formula	space group	theory	theoretical band gap [eV]
Sn3SiO8	R-3	PBE	1.3